Simulation summary

| Formula | Symmetry | experiment | Method | Remark | ΔH_f [eV/atom] |
|---|---|---|---|---|---|
| F1 H1 O1 Zn1 | Pmn2_1 | - | PBEsol | - | -1.67 |
| Al2Sn4O11 | P-1 | - | r2SCAN+D3(BJ) | - | -2.21 |
| As3 B4 P1 | P-43m | - | PBEsol | - | -0.12 |
| Ga1 Ti1 | Pnma | - | MS-PBEl | doubtful: it includes the strain energy of another functional's geometry | -0.48 |
| Ir3 Ru1 Sc4 | Im-3m | - | PBEsol | - | -0.92 |
| LiNbO3 (lithium metaniobate) | P-1 | LiNbO3 (hexagonal, R3c): formation enthalpy -2.8299 eV/atom (298 K) | PBEsol | - | -2.59 |
| La1 Lu1 S2 | R3m | - | PET-OMat-S (machine-learned potential) | - | -1.99 |
| CuCd2GaS4 | I-4 | - | PBEsol | - | -0.62 |
| Si1 V1 Zr1 | P4/nmm | - | LDA | - | -0.80 |
| B4 In1 N3 P2 | Cm | - | PBEsol | - | -0.38 |
| Bi4 Cd2 Si1 Sn1 | I-4 | - | MACE-MPA-0 (machine-learned potential) | - | 0.16 |
| Bi2 Cs1 Hg2 Rb1 | P4mm | - | HSE06 | - | -0.30 |
| Mg4 S4 Sn1 Te1 | R3m | - | optB86b-vdW | doubtful: it includes the strain energy of another functional's geometry | -1.24 |
| Ni2 Pd1 Ru1 Si2 | P4mm | - | rMS-RPBEl | - | -0.56 |
| Ca1 La1 Pt4 | F-43m | - | PBEsol | - | -1.02 |
| In2 N5 Sc2 Y1 | C2/m | - | r2SCAN+D3(BJ) | doubtful: it includes the strain energy of another functional's geometry | -1.28 |